Computed values

Cd2SiO4 (space group Pbam), (010) surface, 9.7 Å film / HSE06+D4 / electron affinity: 4.11 eV
ordered Mg<sub>0.5</sub>Zn<sub>0.5</sub>O (space group R-3m), (11-20) surface plane, 4.5 Å film / PBE (remark: doubtful: it includes the strain energy of another functional's geometry) / E<sub>surf</sub>: 1.88 J/m^2
Zr<sub>3</sub>Si<sub>3</sub>N<sub>8</sub> (space group R3), neutral N vacancy (VN) (next to 3 Si), 28-atom cell, from the pure elements / PBEsol / defect formation energy: 4.65 eV
CsBa (space group Pm-3m) / PBEsol / mean atomic volume: 75.8 A^3/atom
CuAu-ordered Ga<sub>0.5</sub>Al<sub>0.5</sub>As, Si replacing As (SiAs), 1 in 16 / LDA / unit-cell parameter a: 3.974 Å / lattice parameter c: 5.612 Å / average distance from the impurity site to the 4 nearest atoms: 2.384 Å / ΔV<sub>atom</sub>/V<sub>atom</sub>: -0.006 %
MoSSe (space group P-3m1), freestanding sheet, 4 layers / LDA / ionisation energy: 4.81 eV
LiCo<sub>2</sub>O<sub>4</sub> (space group P2/m) / vdW-DF2 (remark: doubtful) / electronic density of states near the Fermi level (within about 0.4 eV): 0.506 states/eV per atom / degree of spin polarisation around E<sub>F</sub>: -62.71 %
Rb<sub>2</sub>SnF<sub>6</sub> (space group P-3m1), (10-10) surface plane, 10.7 Å film / HSE06 / ionisation energy: 9.14 eV
ordered Si<sub>1.5</sub>Ge<sub>0.5</sub>C (space group Pmm2), neutral Si vacancy (VSi) (site 2 of 4), 24-atom cell, from the pure elements / WC (remark: doubtful: it includes the strain energy of another functional's geometry) / defect formation energy: 0.69 eV
ordered Ge<sub>0.75</sub>Si<sub>0.25</sub>O<sub>2</sub> (space group P2/m), neutral Si-on-Ge antisite defect (SiGe) (site 1 of 2), 48-atom cell / PBE / mean outward displacement of first-shell atoms from the defect site: -0.076 Å / displacement d<sub>max</sub> of the most displaced host atom: 0.088 Å
wurtzite AlAs, (10-10) surface plane, 3.5 Å film / HSE06@PBE / ionisation energy: 6.12 eV; vs measured: AlAs (F-43m): ionisation energy = 6 eV
La<sub>2</sub>O<sub>2</sub>Se (space group P-3m1), neutral O vacancy (VO), 30-atom cell / HSEsol / computed largest E<sub>g</sub> near the Fermi energy: 2.305 eV / computed energy gap between occupied and unoccupied states: 0.792 eV
TaC (space group P63mc), neutral C vacancy (site 1 of 2), 32-atom cell / PBEsol / electronic density of states near the Fermi level (within about 0.4 eV): 0.411 states/eV per atom
Na<sub>6</sub>Cl<sub>5</sub>Br (space group P2/m), neutral Na vacancy (VNa) (site 4 of 4), 24-atom cell / PBE / total spin moment per cell: 1 μ_B / largest local magnetic moment (spin contribution): 0.179 μ_B
ScInGa2O6 (space group P-3m1), Al substituting for Ga, 1 in 6 / PBEsol / unit-cell parameter a: 3.300 Å / lattice parameter c: 11.85 Å / average distance from the impurity site to the 5 nearest atoms: 1.868 Å / ΔV<sub>atom</sub>/V<sub>atom</sub>: -0.960 %
H4CdZnO4 (space group P2/m), sheet, 2 layers / HSE06@PBE / ionisation energy: 5.41 eV